{"compound": "TiMnAs", "space_group": "P6̄2m", "method": "GGA-PBE", "net moment [μB/atom]": 0.1}
{"compound": "RbBiSe₂", "space_group": "R3̄m", "method": "r²SCAN", "net moment [μB/atom]": 0.0}
{"compound": "RbNbO₃", "space_group": "P4mm", "method": "r2SCAN+rVV10", "net moment [μB/atom]": 0.0}
{"compound": "Ba₂PdTe₂", "space_group": "Ibam", "method": "GGA-PBE", "net moment [μB/atom]": 0.0}
{"compound": "NaIO₃", "space_group": "Pnma", "method": "r2SCAN+rVV10", "net moment [μB/atom]": 0.0}
{"compound": "LiVO₂F₂", "space_group": "I4₁md", "method": "r2SCAN+rVV10", "net moment [μB/atom]": 0.0}
{"compound": "Y₂Ir₇", "space_group": "R3̄m", "method": "r²SCAN", "net moment [μB/atom]": 0.0}
{"compound": "NaMn₂HO₂", "space_group": "Imm2", "method": "r²SCAN", "net moment [μB/atom]": 0.0}